Simulation summary

Formula, System, Theory, Remark, Result
O vacancy near the interface of amorphous Al2O3 on one-layer WSe2, "2.1 Å into the amorphous Al2O3 from interface 1, total charge +1, reaction: H in the O vacancy → the vacancy + H on a nearby anion", r2SCAN+rVV10, one path at one site in one model; may include a change elsewhere in the stack; an end point may not be fully relaxed; the path dips below its start; the reactants have a lower arrangement; not checked against measurements, forward barrier height 2.30 eV
"Ge dangling bond with mixed back-bonding (two O, one Ge) near GeO2-covered Ge(001), model 2", "1.1 Å into the amorphous GeO2 from interface 1, total charge 0, reaction: Ge-H + H′2 → Ge-H′ + HH′", r2SCAN+rVV10, one path at one site in one model; not checked against measurements, "forward barrier height 2.72 eV; backward barrier 2.25 eV; energy difference between final and initial states, E_f − Ei 0.47 eV"
normal As–As bond in the vicinity of the GaAs(001)/Al2O3 interface (GaAs with As termination), "1.0 Å into the GaAs from interface 1, the upper As-terminated (001) face of GaAs against Al2O3, total charge 0, reaction: among the atoms of As-As + HF, a step that breaks As-H and forms As-H", r2SCAN+rVV10, one path at one site in one model; a more direct path may be much lower; not checked against measurements, forward barrier height 1.65 eV; backward barrier 1.06 eV
vacant O site near the interface of orthorhombic-phase HfO2(100) on amorphous SiO2, "3.0 Å into the orthorhombic HfO2 from interface 1, total charge 0, reaction: among the atoms of the O vacancy + H2, a step that breaks Hf-H and forms Hf-H and Hf-H", r2SCAN meta-GGA, "one path at one site in one model; a more direct path may be much lower; the start was held apart, and is no minimum; a doubtful saddle; no saddle lies above both ends; not checked against measurements", forward barrier height 0.00 eV
"near-interface Si-O bond (regular, non-defective) in SiO2 on polar-face 4H-SiC, structural model 3", "0.2 Å into the amorphous SiO2 from interface 1, the Si face, (0001), of 4H-SiC against SiO2, total charge 0, reaction: Si-O + H2O → Si-OH + H-O", RPBE, one path at one site in one model; a route with other bond changes is lower; HSE06 and r2SCAN have different tops; not checked against measurements, forward barrier height 1.77 eV; backward barrier 2.11 eV
an O vacancy near the interface of SiO2 on Si0.75Ge0.25(001) strained to Si, "2.0 Å into the amorphous SiO2 from interface 1, total charge 0, reaction: Si-Si + HCl → Si-Cl + H-Si", RPBE, one path at one site in one model; may include a change elsewhere in the stack; not checked against measurements, "forward barrier height 1.02 eV; backward barrier 1.89 eV; energy difference between final and initial states, E_f − Ei -0.87 eV"
a Si dangling bond (backed by two Si and one O) near the interface of HfO2 on Si(001), "0.4 Å into the Si from interface 1, the upper (001) face of Si against HfO2, total charge 0, reaction: Si-H + HF → Si-F + H2", HSE06 hybrid DFT, one path at one site in one model; not checked against measurements, "forward barrier height 0.77 eV; backward barrier 1.77 eV; energy difference between final and initial states, E_f − Ei -1.00 eV"
Si dangling bond backed by two Si and one Ge near the interface of the HfO2/SiO2 stack on Si0.75Ge0.25(001) strained to Si, "0.4 Å into the Si0.75Ge0.25 from interface 1, the upper (001) face of Si0.75Ge0.25 against SiO2, total charge 0, reaction: Si-H + H2O → Si-OH + H2", r2SCAN+rVV10, "one path at one site in one model; more than one step, with one saddle converged; not checked against measurements", forward barrier height 2.96 eV
an N dangling bond (backed by two Si) near the interface of nitrided SiO2 on Si(110), "0.3 Å into the amorphous SiO2 from interface 2, total charge -1, reaction: N-H + H in a bond of the channel → bare N + H2", r2SCAN meta-GGA, one path at one site in one model; the bonds that change differ from those named; not checked against measurements, "forward barrier height 1.22 eV; backward barrier 0.71 eV; energy difference between final and initial states, E_f − Ei 0.51 eV"
Ga DB backed by three N atoms near the interface of SiO2 with the polar faces of GaN, "0.7 Å into the GaN from interface 1, the Ga face, (0001), of GaN against SiO2, total charge 0, reaction: among the atoms of Ga-Cl + H2O, a step that breaks Ga-O, Ga-O and Ga-Cl and forms Ga-Cl, Ga-O and Ga-O", r2SCAN meta-GGA, one path at one site in one model; a more direct path may be much lower; not checked against measurements, forward barrier height 1.33 eV; backward barrier 1.70 eV
an N dangling bond (backed by three Ga) near the interface of SiO2 on the polar faces of Al0.25Ga0.75N, "0.9 Å into the Al0.25Ga0.75N from interface 2, the N face, (000-1), of Al0.25Ga0.75N against SiO2, total charge 0, reaction: N-H + H′2 → N-H′ + HH′", r2SCAN+rVV10, one path at one site in one model; not checked against measurements, "forward barrier height 2.48 eV; backward barrier 2.48 eV; energy difference between final and initial states, E_f − Ei 0.00 eV"
ordinary near-interface O atom in the a-Al2O3/SnO(001) system, "6.1 Å into the amorphous Al2O3 from interface 2, total charge +1, reaction: O-H → H on another O, sought towards the channel's middle", HSE06+D3(BJ), one path at one site in one model; not checked against measurements, "forward barrier height 0.21 eV; backward barrier 0.93 eV; energy difference between final and initial states, E_f − Ei -0.72 eV"
an N vacancy near the interface of pseudomorphic Al0.25Ga0.75N on GaN(0001), "0.9 Å into the GaN from interface 2, the N face, (000-1), of GaN against Al0.25Ga0.75N, total charge +2, reaction: H in the N vacancy → the vacancy + H on a nearby anion", HSE06 hybrid DFT, one path at one site in one model; not checked against measurements, "forward barrier height 2.29 eV; backward barrier 0.89 eV; energy difference between final and initial states, E_f − Ei 1.40 eV"